At the r2SCAN+rVV10 level, the removal of one surface atom as RuO4(g) on O/Ru(0001) with 15.9 O atoms nm⁻² adsorbed on the originally clean surface (0.76 nm² cell) (remark: not checked against measurements; an upper bound) shows a removal energy (at the easiest site found, with any ligands taken from the surface) of 6.88 eV.